DFT results

| Compound | Symmetry | Case | Functional | Calculated energy band gap [eV] |
|---|---|---|---|---|
| Ba₂TiVS₆ | #164 | -0.75% biaxial strain in the (11-20) plane | DFT-LDA | 0.0 |